Calculated properties

With DFT-PBEsol, we obtain for the band of the Mo-Cl stretch of Cl bonded to Mo (one mode per cell) at the reacting site before the step O-H* + (O)2MoCl3* → (O)3MoCl2* + HCl (earlier: MoCl5 binds at O-H and loses Cl as HCl, then the grafted group loses Cl as HCl to another O-H) on amorphous SiO₂ surface carrying 4.1 × 10¹⁴ OH/cm² (1.5 nm² per periodic cell) (remark: not checked against measurements; one small patch, and a learned potential made the glass; less sure, as it couples to atoms that were held) a per-cell infrared absorption intensity for light polarized normal to the surface of 18 km/mol.